crystal	space group	method	remark	p-type doping limit above the VBM [eV]	n-type Fermi-level limit below the conduction band edge [eV]
Sr$_2$Zr$_3$O$_8$	C2/m, no. 12	r2SCAN with HSE06 band edges	only lower bounds	1.59	-0.11